monoclinic HfO2, Tc atom occupying a Hf lattice site, net spin moment: 2 μB for charge -1, 1 μB for charge -2 by HSE (remark: such energies were too low in their lab check) => vertical photoionization energy (electron release from charge -2) 1.70 eV